Calculated properties

F-43m SiGe(110)/P-4m2 Ga2AsP(100) [zincblende (110)], coincidence cell 3; r²SCAN+rVV10 with HSE06 band edges (remark: this method missed its lab check); valence band lineup (film measured from the substrate): 0.46 eV; conduction band lineup (film measured from the substrate): -0.30 eV
I-42d SiO2(110)/C2/c Ta2O5(111); r²SCAN+rVV10 with HSE06 band edges; valence band lineup (film measured from the substrate): -0.97 eV; conduction band lineup (film measured from the substrate): 2.17 eV [measured: the interface of SiO2 with Ta2O5: conduction band offset 3.1 eV (in size, film)]